DFT results

- Sr2Pt3GaSi4 [P-4m2], neutral Si vacancy (site 3 of 3), 30-atom cell: TM density of states N(E) averaged over approximately E_F ± 0.4 eV 0.424 states/eV per atom
- MoCo6Al intermetallic [#187], Ni_Co (site 2 of 2), site fraction 1/18: SOGGA density of states N(E) averaged over approximately E_F ± 0.4 eV 1.210 states/eV per atom, degree of spin polarisation around E_F -34.54 %, net μ_spin per cell 13.59 μB, maximum spin magnetic moment on a single atom 0.983 μB